CsNiPuS$_{3}$ (Cmcm)
functional: r2SCAN+rVV10
DOS-weighted average of E − E$_{VBM}$ over occupied Pu 5f states: -1.42 eV
n(S 3p) per atom summed over filled states: 4.6
DOS-weighted average of E − E$_{VBM}$ over occupied S 3p states: -3.27 eV

BaYMnS4 (P-1)
functional: DFT (r2SCAN)
DOS-weighted average of E − E$_{VBM}$ over occupied S 3p states: -2.52 eV

RaYAgTe3 (Cmcm)
functional: r2SCAN+rVV10
DOS-weighted average of E − E$_{VBM}$ over occupied Te 5p states: -2.23 eV

Cs3NaIn2Br6 (C2/m)
functional: r2SCAN+rVV10
DOS-weighted average of E − E$_{VBM}$ over occupied Br 4p states: -2.03 eV

KLiPu2Te4 (Cmcm)
functional: r2SCAN+rVV10
DOS-weighted average of E − E$_{VBM}$ over occupied Te 5s states: -10.40 eV
n(Te 5p) per atom summed over filled states: 4.6
DOS-weighted average of E − E$_{VBM}$ over occupied Te 5p states: -1.98 eV

Cs$_{2}$Li$_{2}$GeCl$_{6}$ (C2/m)
functional: r2SCAN+rVV10
DOS-weighted average of E − E$_{VBM}$ over occupied Cl 3p states: -2.24 eV

BaLu$_{2}$Se$_{4}$ (Pnma)
functional: r2SCAN+rVV10
DOS-weighted average of E − E$_{VBM}$ over occupied Se 4p states: -2.02 eV

Pb$_{5}$S$_{2}$I$_{6}$ (C2/m)
functional: r2SCAN+rVV10
DOS-weighted average of E − E$_{VBM}$ over occupied I 5p states: -1.57 eV